| Compound | Symmetry | System | expt. | Method | Remark | Result |
|---|---|---|---|---|---|---|
| 4H-carborundum | #186 | Nᵢ–F_C | - | r²SCAN | F_C–N_i(+2) can rearrange into a lower defect; F_C–N_i can rearrange into a lower defect | (2+/+) thermodynamic transition level above the valence band edge -0.42 eV |
| monoclinic ordered K₁.₅Na₀.₅ThO₃ | #15 | V_Na center, at the chemical potential limit most favorable to the defect | - | r2SCAN with HSE06 band edges | further charges may be stable | formation energy E_f of the defect with charge +1 for a Fermi level at the top of the valence band 2.82 eV; formation energy E_f of the defect with charge 0 for a Fermi level at the top of the valence band 2.29 eV; formation energy E_f of the defect with charge -1 for a Fermi level at the top of the valence band 3.39 eV |
| Bi10O12(SeO4)3 | C2 | (100) surface, ending in BiO over O, from the bulk band edges | - | r²SCAN | - | EA 3.26 eV |
| delta′-strontium metasilicate | - | F_O center, at (0.4, 0.63, 0.55), Wyckoff 4e, for the growth condition that minimizes the defect's E_f | - | r2SCAN with HSE06 band edges | - | formation energy for E_F in the middle of the band gap 0.15 eV |
| trigonal lanthanum sesquioxide | #164 | Cl–vacancy pair moving on the O sublattice, hexagonal, singly positive | - | HSE06 | If the spin changes on the way, to 2 unpaired electrons, the barrier in r2SCAN could be as low as 2.40 eV; If the spin changes on the way, to 2 unpaired electrons, the barrier in HSE06 could be as low as 2.57 eV | (0 0 1) in-plane migration barrier 2.71 eV; highest TS energy among impurity hops 2.54 eV |
| orthorhombic diindium trioxide | #60 | (010) face, O termination above 2 O, from the bulk band edges | In2O3 (Ia-3): electron affinity = 4.5 eV | HSE06 | - | EA 5.80 eV |
| YPS4 | I41/acd | (213) surface, ending in S (out of PS) over 2 S (out of Y2S2), S, 2 S, 2 Y (out of Y2S2), P (out of PS) and P3S3, from the bulk band edges | - | HSE06 | - | valence band maximum below the vacuum level 7.15 eV |
| rhombohedral TmCsS₂ | #166 | V_Tm center, at the chemical potential limit most favorable to the defect | - | r2SCAN+rVV10 with HSE06 band edges | further charges may be stable | formation energy for E_F in the middle of the band gap 3.11 eV |
| monoclinic HfGe₂O₆ | #15 | Al_Hf center | - | HSE06 | - | (+/0) thermodynamic transition level above the valence band edge 1.24 eV; donor ionization energy (+/0) 4.72 eV; acceptor ionization energy (0/-) 1.43 eV; (0/-) thermodynamic transition level below the conduction band edge 4.53 eV |
| hexagonal gallium monosulfide | #187 | O_S center, most favourable growth environment for this defect, position 2i, (x, y, z) = (2/3, 1/3, 0.15) | - | r2SCAN+rVV10 with HSE06 band edges | - | formation energy for E_F in the middle of the band gap 0.70 eV |
| monoclinic ordered ZnSiAs₀.₅P₁.₅ | #5 | Nb_Si center | - | r2SCAN with HSE06 band edges | - | 0–0 transition energy for electron capture starting from charge state +1 1.21 eV; Franck–Condon shift for electron capture at charge +1 0.08 eV; emission peak energy for radiative electron capture in charge state +1 1.13 eV; emission linewidth at 300 K for electron capture by the +1 charge state 0.16 eV |
| monoclinic RhSc₅ | #12 | (100) face, Sc termination above Sc and ScRh | - | r²SCAN | - | specific surface energy 1.16 J m⁻² |